Computed values

r2SCAN run on Sc₄Ge₂N (space group I4/mmm, no. 139), substitutional S on the N site, 1 in 5 finished: substitution energy = 2.36 eV
vdW-DF-cx run on La₂SbSe (space group R3̄m, no. 166) finished: electronic density of states near the Fermi level (within about 0.2 eV) = 0.440 states/eV per atom, Fermi velocity averaged over the Fermi surface = 5.626 10⁵ m/s
HSE12s run on BaZn₃Ga(100) slab (space group I4mm, no. 107), 6.7 Å film finished: calculated electronic band gap = 0.00 eV
HSE06+D3(BJ) run on CaCu₂Sb₂O₄Se₂ (space group C2/m, no. 12), substitutional Bi on the Sb site, 1 in 8 finished: substitution energy = 0.30 eV
r2SCAN run on Zn3V2O8 (space group Cmce), Ir substituting for V, 1 in 4 finished: substitution energy = 8.81 eV
r2SCAN run on YSc₂Ir₃(110) slab (space group P4/mmm, no. 123), 9.2 Å film (remark: doubtful) finished: electronic density of states near the Fermi level (within about 0.2 eV) = 0.610 states/eV per atom
HSE06 run on SrMg₅ (space group P4/mmm, no. 123) finished: electronic density of states near the Fermi level (within about 0.4 eV) = 0.415 states/eV per atom
PBEsol run on SrZn₂(101̄0) slab (space group P6₃/mmc, no. 194), 10.0 Å film finished: WF = 2.48 eV
PBEsol run on full-Heusler FeCo₂Ga, substitutional Sn on the Ga site, 1 in 8 finished: a-axis lattice constant = 5.673 angstrom, ⟨d⟩ from the doped site to its 8 NNs = 2.517 angstrom, lattice volume change on a per-atom basis = 1.921 %
HSE06 run on LaYAgCu(110) slab (space group F4̄3m, no. 216), 10.2 Å film finished: WF = 2.99 eV
OFR2 run on LaFeSn₃ (space group I4mm, no. 107), substitutional Co on the Fe site, 1 in 5 finished: electronic density of states near the Fermi level (within about 0.4 eV) = 0.577 states/eV per atom
EV93 run on LiCrSe2, (11-20) film, about 7 Å thick ({110} on the underlying cubic axes), with Cu for the outermost Li (remark: doubtful: so small a gap may close between the k-points) finished: calculated electronic band gap = 0.09 eV
r2SCAN+rVV10 run on CaF2-type CoSi₂, substitutional Ir on the Co site, 1 in 8 finished: electronic density of states near the Fermi level (within about 0.4 eV) = 0.331 states/eV per atom
vdW-DF3-opt2 run on Cu₅Sn (space group F4̄3m, no. 216), substitutional Cd on the Sn site, 1 in 4 finished: electronic density of states near the Fermi level (within about 0.4 eV) = 0.376 states/eV per atom
PBEsol run on Mg₂Ge (space group P4/nmm, no. 129), substitutional Cd on the Mg site (12-fold site), 1 in 16 finished: electronic density of states near the Fermi level (within about 0.4 eV) = 0.271 states/eV per atom
r2SCAN+rVV10 run on MnAl (space group Pm3̄m, no. 221), substitutional Be on the Al site, 1 in 16 finished: substitution energy = 0.60 eV
HSEsol run on MgV₂ZrO₆ (space group R3, no. 146), neutral interstitial F atom, 40-atom cell finished: total spin magnetic moment of the cell = 15 Bohr magnetons, maximum atom-resolved spin moment = 1.638 Bohr magnetons
PBEsol+DMFT run on Cs₂Mo₃As₃ (space group P6̄m2, no. 187) finished: highest long-lived on-site d-electron moment in the paramagnetic (PM) phase = 0.136 Bohr magnetons, maximum equal-time d-shell moment = 1.773 Bohr magnetons
HISS run on Co2NiCu2 (space group I4mm), (110) surface, 5.2 Å film (remark: doubtful: the cells may be in different spin or electronic states, so their differences needn't come from the stated change) finished: electronic density of states near the Fermi level (within about 0.2 eV) = 0.210 states/eV per atom, spin polarization ratio near the Fermi energy = 9.36 %, maximum atom-resolved spin moment = 2.291 Bohr magnetons
r2SCAN+D3(BJ) run on Sb₂SeTe₂ (space group P2₁/m, no. 11), two-dimensional structure, 1 layer finished: energy of cleavage = 0.30 J m⁻²
r2SCAN run on SrAuSi (space group P3̄m1, no. 164), substitutional Ba on the Sr site, 1 in 18 finished: substitution energy = 0.23 eV
PBEsol run on MgSc₂VO₆ (space group P1, no. 1), neutral missing O atom (site 1 of 6), 30-atom cell finished: total spin magnetic moment of the cell = 5 Bohr magnetons, maximum atom-resolved spin moment = 1.209 Bohr magnetons
mBEEF run on Mg8Ru3RhIr2Au2 (space group Pm) (remark: doubtful: it includes the strain energy of another functional's geometry) finished: enthalpy of formation = -0.28 eV atom⁻¹
r2SCAN run on Ni₂Si, (100)-oriented film, about 8 Å thick finished: electronic density of states near the Fermi level (within about 0.2 eV) = 0.342 states/eV per atom
WC run on TiNbC(112̄0) slab (space group R3m, no. 160), 7.7 Å film finished: electronic density of states near the Fermi level (within about 0.2 eV) = 0.934 states/eV per atom
r2SCAN run on Ti₂GeN (space group R3̄m, no. 166), neutral missing N atom, 28-atom cell, from the pure elements finished: energy of formation = 4.23 eV
HSE06 run on LaAgSi (space group Cmcm, no. 63) finished: calculated electronic band gap = 0.00 eV
HSEsol run on Ba₄SnTe₃S₁₂ (space group Pm, no. 6) (remark: doubtful: it includes the strain energy of another functional's geometry) finished: mixing energy relative to BaTeS₃ and BaSnS₃ in the Pnma structure = 37.28 meV atom⁻¹
r2SCAN+D3(BJ)-ATM run on Hf₈C₃N₃S₂ (space group P3̄m1, no. 164), neutral missing Hf atom (next to 6 N), 48-atom cell finished: electronic density of states near the Fermi level (within about 0.4 eV) = 0.239 states/eV per atom
Stillinger-Weber (force field) run on Cd₅S₃Te₂(100) slab (space group Imm2, no. 44), 8.6 Å film finished: specific surface energy = 0.72 J m⁻²
r2SCAN run on KBi₂SbO₆ (space group R3, no. 146) finished: a-axis lattice constant = 5.966 angstrom, unit-cell parameter c = 15.32 angstrom
r2SCAN run on Cu₂GeSTe₂ (space group Cm, no. 8) finished: electronic density of states near the Fermi level (within about 0.4 eV) = 0.291 states/eV per atom